DFT results

When YScZn$_{6}$ in P4/mmm is calculated with HSE03, the electronic density of states near the Fermi level (within about 0.4 eV) is 0.265 states/eV per atom.
When substitutional Ge on the C site in RuCo$_{2}$AlC in P4/mmm (16.7% Ge substitution) is calculated with HSE06, the electronic density of states near the Fermi level (within about 0.4 eV) is 0.236 states/eV per atom, the spin polarization around the Fermi energy is 14.74 %, the total magnetization of the cell is 12.2 μ_B and the largest single-site spin moment (m$_{max}$) is 1.598 μ_B.
We ran HSE06 on Y$_{4}$Co$_{4}$Ga in C2/m and found that its electronic density of states near the Fermi level (within about 0.4 eV) is 0.524 states/eV per atom.
When a neutral In vacancy (4-fold site) in ScPd2In7 in I4/mmm (30-atom cell) is calculated with r²SCAN, the electronic density of states near the Fermi level (within about 0.4 eV) is 0.373 states/eV per atom.
We ran r2SCAN+SOC on a neutral vacant Ca site in Ca$_{2}$Pd$_{3}$Si in R$\bar{3}$m (supercell of 24 atoms) and found that its electronic density of states near the Fermi level (within about 0.4 eV) is 0.308 states/eV per atom.
When HfLi$_{2}$Au$_{2}$Hg in Cm is calculated with WC, the electronic density of states near the Fermi level (within about 0.4 eV) is 0.381 states/eV per atom.
When a neutral Sb-on-Se antisite (next to 1 Al and 2 Sb) in AlSbSe$_{4}$ in C2/m (supercell of 36 atoms) is calculated with HSEsol, the electronic density of states near the Fermi level (within about 0.4 eV) is 0.212 states/eV per atom.
When substitutional Hf on the Sc site (8-fold site) in Sc$_{5}$Ge$_{3}$ in P6$_{3}$/mcm (sublattice concentration 1/20) is calculated with optB88-vdW, the electronic density of states near the Fermi level (within about 0.4 eV) is 0.704 states/eV per atom.